Arsenic substituting for nitrogen in beta-silicon nitride in P63/m, #176 (charge +1, spin 1/2, on the N site with 3 Si at a mean 1.73 Å, about C3h symmetry, nucleus: N with 3 Si at 1.71 to 1.74 Å, 3.01 Å from the atom with the most spin, mean of 6 alike) was studied in HSE06 hybrid DFT (remark: this charge is never the stable one), where its principal ¹⁴N hyperfine value (smallest in size) equals 1.38 MHz, its principal ¹⁴N hyperfine value (middle in size) equals 1.42 MHz, its principal ¹⁴N hyperfine value (largest in size) equals 3.68 MHz and its core-polarization part of the isotropic ¹⁴N hyperfine coupling equals -0.58 MHz.